Task: estimate the HSE06@PBE result for Cd2ZnS3 in #22.
Answer: calculated band-gap energy 2.31 eV

Q: What does HSE06@PBE give for a sheet of W2MoS4Se2 in Cm (2 layers)?
A: The calculated band-gap energy is 1.86 eV.

Q: What does PBE0@PBE give for a 2D sheet of InGaSSe in #160 (1-layer)?
A: The calculated band-gap energy is 2.85 eV.

Task: estimate the rVV10 result for the (001) Pt surface (9.9 Å thick film).
Answer: calculated band-gap energy 0.00 eV
In experiments on bulk Pt (Fm-3m), the band gap is 0 eV (a metal, no gap).